rs-AlN with 33.3 cation% Sc, stress-free, one quasi-random Al32Sc16N48 cell; DFT-LDA (remark: the same calculation in HSE06 missed its lab check); calculated band gap (counting any defect levels): 1.1 eV
gaseous TiF2Cl, name: chlorodifluorotitanium; r2SCAN-D4//ωB97X-D3(BJ) (remark: not checked against measurements); adiabatic ionization energy (AIE): 8.92 eV; electron affinity (vertical): 1.00 eV
interstitial H in amorphous In-Ga oxide (In:Ga = 1:1), mean over sites; HSE06 (relaxed in HSE06) + transition-state theory with r2SCAN prefactors (remark: a learned potential made the glass; not checked against measurements; only 9 of 32 sites gave a value; in r2SCAN it would probably ionise first at some sites; a larger cell would probably lower r2SCAN's barrier at some sites); log10 rate constant (s⁻¹) at 100 °C for transfer of H from metal to oxygen forming OH, lowest-barrier path, charge state -1: -0.9; log10 rate constant (s⁻¹) at 250 °C for transfer of H from metal to oxygen forming OH, lowest-barrier path, charge state -1: 3.2; log10 rate constant (s⁻¹) at 400 °C for transfer of H from metal to oxygen forming OH, lowest-barrier path, charge state -1: 5.5
decomposition of chemisorbed or physisorbed N(CH3)2 to surface-bound CH3NCH2 and H on Hf/N-terminated HfN(100); harmonic transition-state theory on RPBE//rev-vdW-DF2 (remark: the program warned about an electronic state; the barrier may be too low, as DFT didn't follow the whole path); log10(k_f/s⁻¹) at 200 °C: 2.2; log10(k_f/s⁻¹) at 300 °C: 3.9; log10(k_f/s⁻¹) at 400 °C: 5.1; log10(k_rev/s⁻¹) at 300 °C, per site at unit coverages: 4.4